Calculated properties

r²SCAN gives the strontium gold indium germanide SrAuIn₂Ge in I4mm (-0.5% uniaxial deformation along [110]) a strain averaged over the two transverse directions of 0.135 %. r2SCAN+D3(BJ) gives alpha-OSn (-2% uniaxial deformation along [110]) a strain averaged over the two transverse directions of 0.360 %. r²SCAN gives the strontium copper oxide SrCu₂O₂ in I4₁/amd (-2% uniaxial deformation along [001]) a strain averaged over the two transverse directions of 1.079 %. r²SCAN gives the calcium zinc phosphide CaZn₂P₂ in P3̄m1 (+1.5% uniaxial deformation along [112̄0]) a strain averaged over the two transverse directions of -0.305 %. r²SCAN gives ordered Cd₀.₇₅Hg₀.₂₅S₀.₅Te₀.₅ in P3m1 (+2% uniaxial deformation along [0001]) a strain averaged over the two transverse directions of -0.608 %. HSE predicts that NiO₃Si in R3̄ (-1.5% uniaxial deformation along [0001]) has a strain averaged over the two transverse directions of 0.304 %. HSE gives ordered Zn₀.₅Mg₀.₅Se₀.₂₅Te₀.₇₅ in R3m (+2% uniaxial deformation along [112̄0]) a strain averaged over the two transverse directions of -0.602 %. GGA-PBEsol gives the tantalum ruthenium germanide TaRu₃Ge₂ in P4/mmm (+0.8% uniaxial deformation along [001]) a strain averaged over the two transverse directions of -0.289 %. HSE gives the lead telluride PbTe in P6₃/mmc (-0.8% uniaxial deformation along [112̄0]) a strain averaged over the two transverse directions of 0.248 %. r²SCAN gives ordered HgS₀.₂₅Se₀.₂₅Te₀.₅ in I4̄2m (+1.2% uniaxial deformation along [110]) a strain averaged over the two transverse directions of -0.436 %. r²SCAN predicts that the tin silicide SnSi₅ in I4̄m2 (+3.6% uniaxial deformation along [110]) has a strain averaged over the two transverse directions of -0.932 %. r²SCAN gives intermetallic Sc₃RuAg₂ in P4/mmm (+2% uniaxial deformation along [001]) a strain averaged over the two transverse directions of -0.589 %. r²SCAN gives the hafnium germanide Hf₂Ge in I4/mcm (+0.5% uniaxial deformation along [110]) a strain averaged over the two transverse directions of -0.115 %. r²SCAN predicts that ordered Sn₀.₁₂₅Si₀.₈₇₅ in P3m1 (-2.4% uniaxial deformation along [11̄00]) has a strain averaged over the two transverse directions of 0.533 %. r²SCAN gives Z phase (CrNNb) (-2% uniaxial deformation along [001]) a strain averaged over the two transverse directions of 0.354 %. r²SCAN predicts that ordered SnS₀.₂Se₀.₆Te₀.₂ in R3m (+0.75% uniaxial deformation along [0001]) has a strain averaged over the two transverse directions of -0.207 %. r²SCAN gives B11 TiAg in P4/nmm (+2.4% uniaxial strain along [110]) a strain averaged over the two transverse directions of -0.934 %. HSE06+D3 gives the zirconium sulfide ZrS₂ in P6₃mc (+2.4% uniaxial deformation along [0001]) a strain averaged over the two transverse directions of -0.061 %. r²SCAN gives ordered In₀.₅Ga₀.₅As₀.₇₅Sb₀.₂₅ in P3m1 (-1.6% uniaxial deformation along [11̄00]) a strain averaged over the two transverse directions of 0.411 %. r²SCAN gives Ge₂Mo₃SiTi₃ in P6̄2m (-2% uniaxial deformation along [0001]) a strain averaged over the two transverse directions of 0.516 %. r²SCAN gives HP3-S₂Si (+0.75% uniaxial deformation along [110]) a strain averaged over the two transverse directions of -0.172 %. r²SCAN predicts that ScGaN2 in P3m1 (-4.5% uniaxial strain along [1-100]) has a strain averaged over the two transverse directions of 1.536 %. r²SCAN predicts that ordered Sn₀.₂₅Si₀.₇₅ in P3̄m1 (+4.5% uniaxial deformation along [0001]) has a strain averaged over the two transverse directions of -0.594 %. r2SCAN+D3(BJ) gives ordered In₀.₇₅Ga₀.₂₅Se in R3m (+0.8% uniaxial deformation along [112̄0]) a strain averaged over the two transverse directions of -0.228 %.